Computed values

compound & symmetry & method & remark & magnetic moment per atom [μB/atom] \\
\hline
Co5Al3 & Cmmm & DFT (r2SCAN) & - & 0.7 \\
CuMn$_7$Si$_{16}$O$_{40}$ & P1 & r²SCAN+U & - & 0.1 \\
Rb$_2$CoTe$_3$O$_{12}$ & P4$_3$32 & r²SCAN+U & the magnetic order is undecided & 0.1 \\
Lu$_2$HgSe$_2$S$_2$ & C2/m & r²SCAN+rVV10 & - & 0.0 \\